DFT results

Compound & Symmetry & Case & Theory & Density of states within about 0.4 eV of the Fermi level [states/eV per atom] \\
\hline
WNbTaSi6 & Fmm2 & neutral point defect Ta_Si (next to 1 Nb, 5 Si, 1 Ta and 3 W), 27-atom simulation cell & HSE & 0.253 \\